Computed values

Compound; Space group; Case; Method; Result
monoclinic Sc2CoGe2; C2/m; -; r²SCAN; "largest site-resolved magnetic moment 0.98 Bohr magnetons; saturation magnetization 0.00 T; Fermi-level spin polarization magnitude 0.00 %; ferromagnetic stabilization energy relative to the lowest competing magnetic order -7 meV per magnetic atom"
Ba2ZnAs2; Ibam; -; HSE06; calculated band gap 1.17 eV
tetragonal Zr2Ge; I4/mcm; -; r²SCAN; "line resistivity at 8 nm linewidth and 300 K (square cross-section, r2SCAN with any spin-orbit coupling correction) 17.9 uOhm cm; Drude momentum relaxation time of electrons at room temperature in r2SCAN, with any spin-orbit coupling correction included 16.5 fs; ρ_ph(77 K) from Ziman's formula (r2SCAN, with any SOC correction) 2.90 uOhm cm; ω_p (r2SCAN + SOC correction, if any) 3.73 eV; temperature coefficient of the phonon-limited resistivity at room temperature (r2SCAN, with any spin-orbit correction) 0.368 % per K; ρ_max/ρ_min over directions (r2SCAN, SOC-corrected where applicable) 2.77"
rhombohedral Li2Mg3Si2; R3m; -; r2SCANh; calculated band gap 0.57 eV
TiNb3S6; P6322; -; r²SCAN; K_0 97 GPa
MgGeP2; I-42d; (001) surface; r2SCAN+rVV10; γ_surf 1.08 J m-2
monoclinic Ta2PdS6; C2/m; -; vdW-DF3-opt2; ΔE_f -0.93 eV per atom
orthorhombic ZrFeCo; Imma; -; r2SCAN+DMFT at 600 K with a fixed double counting, paramagnetic, with an assumed rate for phonons; DMFT resistivity at 600 K 98 uOhm cm
rhombohedral Ca3GeN3; R-3; -; r²SCAN; "BTE-calculated LTC along the a axis at room temperature using r2SCAN 7.14 W/m·K; κ_lat,b (300 K, BTE, r2SCAN) 7.14 W/m·K; c-axis κ_lat at room temperature from first-principles Boltzmann transport (r²SCAN) 6.43 W/m·K; thermal-conductivity-weighted median phonon mean free path at room temperature from r2SCAN BTE calculations 49.6 nm; κ_L (avg., isotopically pure, 300 K, r2SCAN-BTE) 6.98 W/m·K; four-phonon contribution to the total scattering rate of heat-carrying phonons at room temperature (BTE, r2SCAN) 4.0 %"
orthorhombic AgCd2InS4; Pmn2_1; temperature: 600, bands: hse06, carriers: holes, doping: 19; AMSET without the carriers' screening of phonons (r2SCAN's bands fitted to HSE06's, with spin-orbit coupling); "p-type carrier mobility at 600 K computed with AMSET 5 cm² V⁻¹ s⁻¹; AMSET-calculated p-type mobility at 600 K along the axis with the second-highest mobility 5 cm² V⁻¹ s⁻¹; relative contribution of polar optical phonons to hole scattering in the pure crystal at 600 K 91 %; Fröhlich scattering rate for holes in the pristine material at 600 K 236.0 per ps; hole mobility at p = 10¹⁹ cm⁻³ and 600 K (AMSET) 4 cm² V⁻¹ s⁻¹; electrical conductivity σ computed with AMSET for 10¹⁹ cm⁻³ hole doping at 600 K 7 S/cm"
orthorhombic PrSi; Pnma; -; r²SCAN; K_0 79 GPa
alumotantite (AlTaO4); -; -; r2SCANh; magnetic moment per atom 0.00 μ_B/atom
monoclinic ScGaO3; C2/m; -; r2SCAN with independent particles and HSE06's gap, at 589 nm; "refractive-index anisotropy Δn at 589 nm (when below the direct energy gap) 0.069; n at 589 nm (for ħω < direct E_g) 1.92"
CuSe2; Pnnm; -; r²SCAN; electrical resistivity at 300 K 26.1 uOhm cm
Ni18MnO20; I4/mmm; -; Boltzmann equation in r2SCAN+U; mean phonon Γ/ω (r2SCAN+U, 300 K) 1.4 %
triclinic Cs2PSe5; P-1; -; HSE06; "HSE06 minimum same-k energy spacing from the lowest conduction band to the next near the conduction band minimum (up to 5 eV) 0.42 eV; larger of the average electron and hole effective masses in HSE06 2.48 m_e"
orthorhombic EuAl2S4; Cccm; -; r²SCAN; "mass density 3.43 g/cm3; E_hull (compound itself excluded from the hull) -70 meV/atom; energy of cohesion 4.69 eV per atom"
tetragonal Sc2Bi; P4/nmm; -; r2SCAN+rVV10; ΔE_f -0.68 eV per atom
cubic In7GaP8(100); F-43m; -; r2SCAN+rVV10; γ_surf 1.11 J m-2
Ti4Zn2N; Fd-3m; -; r²SCAN; "line resistivity at 8 nm linewidth and 300 K (square cross-section, r2SCAN with any spin-orbit coupling correction) 201.1 uOhm cm; Drude scattering time τ at room temperature 12.3 fs; ρ_ph(77 K) from Ziman's formula (r2SCAN, with any SOC correction) 18.78 uOhm cm; ħω_p (r²SCAN) 1.55 eV; temperature coefficient of the phonon-limited resistivity at room temperature (r2SCAN, with any spin-orbit correction) 0.393 % per K; ρ_max/ρ_min over directions (r2SCAN, SOC-corrected where applicable) 1.00"
orthorhombic CsZnGaF6; Imma; -; r2SCAN0; V/N 15.0 Å^3/atom
cubic In7AlP8; F-43m; -; r2SCAN+rVV10; K_0 73 GPa
trigonal Rb3LaSb2O6; P-3m1; -; HSE06; calculated band gap 4.02 eV
trigonal Sc6Sn2O; P-3m1; -; r²SCAN; "middle principal plasma frequency normalised by the highest 1; flat-surface solar absorptance 54 %; visible light transmission (VLT) at 10 nm film thickness 32 %; Q_LSP (−ε′/ε″) at 633 nm 0.00; 633 nm reflectivity 46 %; polarization-dependent reflectance difference (633 nm) 8 points"
SrZn2As2; P-3m1; -; HSE06; calculated band gap 1.19 eV
alpha-SnS; -; -; optB88-vdW; magnetic moment per atom 0.00 μ_B/atom
tetragonal CoGa3(101); P4_2/mnm; no spin; r²SCAN; γ_surf 1.20 J m-2
tetragonal NaBaTeF; P4/nmm; -; r2SCAN+rVV10; "shear modulus G 19 GPa; elastic modulus 49 GPa"
monoclinic MnGa4O8; C2/m; -; r²SCAN; "mass density 5.44 g/cm3; E_hull (compound itself excluded from the hull) 8 meV/atom; energy of cohesion 4.93 eV per atom"
monoclinic HgSn2As2; C2/m; -; r2SCAN+rVV10; ΔE_f -0.02 eV per atom
LaIrGeSi2; I4mm; -; r²SCAN; "shear modulus G 66 GPa; elastic modulus 169 GPa"
Hf3ZrN4; R-3m; -; r²SCAN; "shear modulus G 164 GPa; elastic modulus 412 GPa"